Simulation summary

HSE06 ΔSCF on r2SCAN+rVV10 geometries run on hydroxylated wurtzite ZnO(10-10) with 3.0 terminal OH, 3.0 bridging OH and 3.0 H2O per nm², surface Zn atom (bonded to 3 O, and to S of the adsorbate; 1.4 Å below the adsorbate-free surface's top heavy atom) beside reacted EtSH (split into C2H5S (on Zn) and H2O (with OH from the slab, with no bond to the surface)), adsorbed at an areal density of 0.75/nm² (remark: its lab check passed, but had no case like this; other products may be lower) finished: ΔBE(Zn 2p3/2) vs. the substrate peak = 0.01 eV